OH-terminated amorphous Al2O3 (7.2 OH nm⁻²), reaction O-H* + Hf(NMe2)4 → O-Hf(NMe2)3* + HNMe2 (Hf(NMe2)4 = tetrakis(dimethylamido)hafnium) at a full inhibitor layer of ethanol (bound by EtOH + OH* → C2H5O* + H2O; 5.4 per nm²), less one molecule per cell,, A = 1.11 nm² per cell by rev-vdW-DF2//r²SCAN+rVV10 (remark: not checked against measurements; one patch of a glass that a learned potential made; the slab has a lower form) → reaction energy (from the separated reactants to the adsorbed products) -0.08 eV, reaction energy (from the separated reactants to the separated products) 0.35 eV
B at the Σ9 (221)[1-10] symmetric tilt grain boundary in fcc Ir, interstitial dopant, areal concentration 4.51×10¹⁸ m⁻² by PBEsol + Landauer transport (remark: the same calculation in r2SCAN missed its lab check on pure metals' clean boundaries; may not be converged) → specific resistance added to the clean boundary's 0.036 fΩ m², specific resistance 0.646 fΩ m², mean electron reflection probability 56.1 %, Landauer conductance per area 0.8675 ×10¹⁵ S/m²
e + Fe(C4H6)(CO)3 → CO + Fe(C4H6)(CO)2+ + 2e (dissociative ionization, gas phase), ligand: butadiene by ωB97M-V//ωB97X-D3(BJ) (remark: not checked against measurements; far from the other functionals; the double hybrid and the other functionals disagree; a ground state's spin is unsure) → thermochemical threshold energy at 0 K 8.22 eV
a free-standing (100) film of 5 cation layers cut from monoclinic (P21/c) HfO2, bare by r²SCAN+rVV10 (remark: not checked against measurements) → spacing between cation layers 1 and 2 (counted from the face with the higher vacuum level) 2.187 Å, spacing between cation layers 2 and 3 (counted from the face with the higher vacuum level) 2.785 Å, spacing between cation layers 3 and 4 (counted from the face with the higher vacuum level) 2.203 Å, spacing between cation layers 4 and 5 (counted from the face with the higher vacuum level) 2.734 Å
silicon nitride, PKA on the N sublattice, beta-Si3N4 lattice, 182 atoms, 0 K, site with 3 Si nearest neighbours and on no triad axis, [0.1 -0.05 -0.05 1] knock-on at 38° to an outgoing bond vector, extrapolating to pass 1.1 Å from a Si site after 1.4 Å, single run at recoil energy 20.6 eV by r²SCAN (remark: not checked against measurements) → potential energy over the perfect crystal's (at the trajectory's highest frame) 17.86 eV
dissociative ionization of gaseous ScF by electron impact to form Sc⁺ + F + 2 e⁻ by r²SCAN-D4//ωB97X-D3(BJ) (remark: not checked against measurements; an electronic state is unsure) → thermochemical threshold energy at 0 K 12.66 eV
Al(CH3)3F(a) + MoO2F(a) → Al(CH3)2F(a) + MoO2(CH3)F(a) on a Mo(110) surface by harmonic transition-state theory on optB88-vdW//rev-vdW-DF2 (remark: the same calculation in rev-vdW-DF2 missed its lab check on barriers; close to its periodic image, so may depend on the cell's size; only an estimate, as no saddle converged) → log10 of the forward rate constant in s⁻¹ (200 °C, per site at unit coverages) 9.2, log10 of the forward rate constant in s⁻¹ (300 °C, per site at unit coverages) 9.6, log10 of the forward rate constant in s⁻¹ (400 °C, per site at unit coverages) 9.9
reaction Ni(iPr-dad)2(g) + 2/3 Si3H8(g) → NiSi2(s) + 4 CH3C(CH2)NH2(g) + 2 C2H4(g) + 2/3 H2(g), iPr-dad: 1,4-diisopropyl-1,4-diazabutadiene by RPBE//rev-vdW-DF2 (remark: this method missed its lab check, putting depositions too far uphill) → electronic reaction energy -1.15 eV, reaction free energy with each gas at 1 bar (200 °C) -5.20 eV, reaction free energy with each gas at 1 bar (300 °C) -6.03 eV, reaction free energy with each gas at 1 bar (400 °C) -6.86 eV
bare Ru(0001) slab, reaction Ta(NMe2)5 → C10H29N5Ta* + H* (by C-H scission; Ta(NMe2)5 = pentakis(dimethylamido)tantalum) at a full inhibitor layer of (dimethylamino)trimethylsilane (bound by SiMe3(NMe2) → SiC5H14N* + ½ H2; 1.9 per nm²), 1.57 nm² surface unit cell, gas-phase pressure of 10 Pa by transition-state theory on r²SCAN+rVV10 (remark: not checked against measurements; an unconfirmed saddle; assumes that the H is carried off; the inhibitors move aside, over an unknown barrier; with estimated vibrations) → log10 of the net rate per site in s⁻¹, ignoring competing reactions (150 °C) -4.6, log10 of the net rate per site in s⁻¹, ignoring competing reactions (250 °C) -4.8, log10 of the net rate per site in s⁻¹, ignoring competing reactions (350 °C) -4.9
O vacancy with added F near the interface of SiO2 on the polar faces of 4H-SiC, 0.9 Å into the amorphous SiO2 from interface 1, the Si face (0001) of 4H-SiC against SiO2 by HSE (remark: one site in one model; the passivant doesn't stay bonded at the defect; not checked against measurements) → binding energy (positive if bound) relative to a free F atom (Fermi level at the CBM of 4H-SiC) 4.26 eV
short-circuited V(001)/BaTiO3(001)/V(001) capacitor with a tetragonal P4mm film, 16 cation planes thick, ending in TiO2 below and BaO above, bcc V strained to fit the film, abrupt single-domain model, polarized away from the top interface, reached by spontaneous reversal from the opposite polarity, at the interface that the polarization points toward by r²SCAN+rVV10 (remark: not checked against measurements; the electrode is strained by up to 5.9%) → areal density of contacts from the film's O to the electrode's V 12.7 per nm², shortest length of contacts from the film's O to the electrode's V 1.93 Å, mean length of contacts from the film's O to the electrode's V 1.93 Å, areal density of contacts from the film's Ti to the electrode's V 31.8 per nm², shortest length of contacts from the film's Ti to the electrode's V 2.76 Å, mean length of contacts from the film's Ti to the electrode's V 2.89 Å
gas-phase dissociative ionization e⁻ + GeCp(OH) → GeCp⁺ + OH + 2 e⁻ by CCSD(T)//ωB97X-D3(BJ) (remark: not checked against measurements) → thermochemical threshold energy at 0 K 9.41 eV